Computed values

- α-cristobalite SiO2(101) with 4.9 single silanols per nm², gain peak (mostly the O-H stretch of weakly hydrogen-bonded OH bonded to Si; the higher in wavenumber of 2 such) in the infrared difference spectrum (after less before, reacting groups only, field normal to the surface, 20 cm-1 line width) of the step Hf-O-H* + AlMe3 → Hf-O-AlMe2* + CH4 (earlier: HfCl4 binds at O-H and loses Cl as HCl, then H2O replaces the grafted group's Cl with OH, releasing HCl (three times)), 1.6 nm² cell: r2SCAN+rVV10 (remark: not checked against measurements; the product may have lower forms) infrared intensity gained (per cell, as that of one line of the same height) 11 km/mol
- clean Si(001)-2×1, gain peak (mostly the Si-H stretch of SiH3 bonded to Si; the 2nd highest in wavenumber of 3 such) in the infrared difference spectrum (after less before, reacting groups only, field normal to the surface, 20 cm-1 line width) of the step Si2H6(g) → Si2H5* + H* (at neighbouring atoms of two dimers in one row (bare Si and bare Ge)), 2.4 nm² cell: r2SCAN+rVV10 (remark: not checked against measurements; the product may have lower forms) infrared intensity gained (per cell, as that of one line of the same height) 15 km/mol